First-principles data

Ge2SnS2Te (No. 139) was studied in r2SCAN, where its volume equals 25 Å³ per atom.
BaSrRhGe (No. 160) ((0001) plane strained biaxially by -3%, remaining dimensions unchanged) was studied in PBEsol (remark: doubtful), where its mean Fermi velocity equals 2.303 10⁵ m/s.